Simulation summary

formula & space group & theory & result \\
\hline
CdMg3S3Se & R3m & r²SCAN+rVV10 & heat of formation -1.4 eV/atom \\
Pt9AlGa2 & P-3m1 & GGA-PBEsol & vL (polycrystal) 4.591 km/s; vt (polycrystal) 2.336 km/s; Debye temperature from elastic wave velocities 318.4 K \\